r2SCAN predicts that an O atom (bonded to 1 In and 3 Zn; 3.87 Å from the defect) at an O vacancy holding two H (charge +2; as one H on metal and a hydroxyl; the missing O was bonded to 3 Ga; nearest metals Ga at 1.6 Å, Ga at 2.1 Å, Ga at 2.7 Å, Ga at 2.9 Å and In at 3.4 Å) in a-InGaZnO₄ (cooling rate 3 K/ps) (remark: such values missed their lab check; a learned potential made the glass; includes a lasting rearrangement of the glass) has an electric quadrupole coupling constant C_Q of the O-17 nucleus of 2.37 MHz and an asymmetry parameter η of the electric field gradient tensor of 0.43.